β-Ga2O3 in C2/m, Ge on Ga's site next to interstitial O, charge 0, spin 1/2, on the Ga site with 4 O at a mean 1.84 Å, about C1 symmetry, nucleus: Ga with 5 O at 1.86 to 1.99 Å, 1.99 Å from the atom with the most spin | PBEsol on HSE06 geometries (remark: this charge is never the stable one) | ⁶⁹Ga nuclear quadrupole coupling eQV_zz/h: 30.4 MHz | N↑ − N↓ in the atom's Voronoi cell: 0.000 electrons
gallium mononitride (GaN), N self-interstitial neighboring a Mn-on-Ga substitution, charge -1, spin 2, about Cs symmetry, nucleus: Ga with 5 N at 1.93 to 2.03 Å, 3.16 Å from the atom with the most spin | r²SCAN on HSE06 geometries | ⁶⁹Ga nuclear quadrupole coupling eQV_zz/h: 27.1 MHz | N↑ − N↓ in the atom's Voronoi cell: 0.011 electrons